DFT results

formula; case; method; remark; initial-state Ga 1s core-level binding energy shift relative to the Ga average in the defect-free film [eV]; initial-state Ga 1s core-level shift (CLS) from the same atom's binding energy in the pristine structure [eV]
amorphous oxide with a metal composition of In:Ga:Zn = 2:1:2; "Ga atom (bonded to 4 O; 2.98 Å from the defect) at two interstitial H from a split H2 (charge 0; as one H on metal and a hydroxyl; the metals nearest to either H are In at 1.9 Å, Zn at 2.4 Å, Zn at 2.4 Å, Zn at 2.5 Å and Zn at 2.5 Å)"; r2SCAN; "not checked against measurements; a learned potential made the glass; with the core hole its sign may differ"; -0.28; 0.03